Simulation summary

* the product complex of the gas-phase reaction Ru(EtCp)(dmpd) + Si(NH2)4 → Ru(dmpd)(NH2) + Si(NH2)3(cyclo[C(CH2CH3)CHCHCHCH]), singlet; second reactant: a molecular model of an amino group; surface modeled: silicon nitride; dmpd: 2,4-dimethylpentadienyl: ωB97X-D3(BJ) Ru–C distance (bond broken in the reaction) 3.96 Å, Mayer bond order of the reaction's scissile Ru–C bond 0.03, Si–N distance (bond broken in the reaction) 1.93 Å, Mayer bond order of the reaction's scissile Si–N bond 0.85, d(Ru–N) for the bond formed by the reaction 2.14 Å, Mayer bond index of the Ru-N bond that the reaction creates 0.47
* cubic GaAs in F-43m, C-on-Ga substitution at the As-core perfect 60° dislocation, Burgers vector 1/2⟨110⟩, line along ⟨110⟩, glide plane (111), core structure: glide set, with a 5/7 ring and a single period, one defect per 16.0 Å of line: dielectric-dependent r²SCAN hybrid on r²SCAN geometries (remark: the same calculation in r2SCAN missed its lab check in Si; includes the potential of a charged line, which depends on the cell) defect–dislocation interaction energy at defect charge q = +1, with attraction counted as positive 1.38 eV